Simulation summary

[LAK on r2SCAN geometries] amorphous Ga-Zn mixed oxide with a molar Ga-to-Zn ratio of 5:1, Ga atom (bonded to 5 O at 1.87 to 2.00 Å), defect-free, quenched sample 1 (remark: such values missed their lab check; a learned potential made the glass): nuclear quadrupole coupling constant C_Q of ⁷¹Ga = 10.8 MHz